First-principles data

Q: What does r2SCAN meta-GGA give for Sn at the Zn position in zinc-blende ZnSe (space group F4̄3m, #216) (total magnetic moment 1 μB for q = +1 and 0 μB for q = 0)?
A: The generalised configuration coordinate offset ΔQ between the +1 and 0 charge states is 2.95 amu^½ Å and the maximum displacement of any atom between the q = +1 and q = 0 geometries is 0.15 angstrom.

Task: estimate the DD-r2SCAN result for Ag on Ti's site in tetragonal SrTiO3 (space group I4/mcm) (net spin 1 μB at charge -2 and 0 μB at charge -3) (remark: depends on the cell's size; may include a distortion of the host itself).
Answer: generalised configuration coordinate offset ΔQ between the -2 and -3 charge states 4.06 amu^½ Å and maximum displacement of any atom between the q = -2 and q = -3 geometries 0.30 angstrom

Q: What does HSE06 hybrid DFT give for Ru at the Ge position in argutite (GeO₂) (total magnetic moment 3 μB for q = +1 and 2 μB for q = 0)?
A: The generalised configuration coordinate offset ΔQ between the +1 and 0 charge states is 0.97 amu^½ Å and the maximum displacement of any atom between the q = +1 and q = 0 geometries is 0.05 angstrom.

Task: estimate the r2SCAN meta-GGA result for F on O's site next to a vacancy of Ga in β-Ga2O3 (space group C2/m) (on the Ga site with 4 O neighbours at a mean 1.84 Å and the O site with 3 Ga neighbours at a mean 1.91 Å, net spin 3 μB at charge +1 and 2 μB at charge 0, in a metastable form at charge 0) (remark: the spin is unsure).
Answer: generalised configuration coordinate offset ΔQ between the +1 and 0 charge states 2.21 amu^½ Å and maximum displacement of any atom between the q = +1 and q = 0 geometries 0.13 angstrom